NiFe2Br6Cl2 (space group P-3) by HSE06 hybrid DFT => calculated layer band gap 2.67 eV